First-principles data

At the DFT (r2SCAN) level, Ni-site Si in the Σ5 (210)/[001] symmetric tilt GB of NiAl with the CsCl structure (solute coverage 5.45 atoms/nm²) shows a shortest Si-Ni distance of 2.31 Å, a shortest Si-Al distance of 2.49 Å, a shortest Si-Si distance of 2.86 Å and an expansion normal to the boundary, relative to the clean one of 0.10 Å.